First-principles data

ZrOsP (space group P-62m) by PBE → DOS near EF (about ±0.4 eV) 0.476 states/eV per atom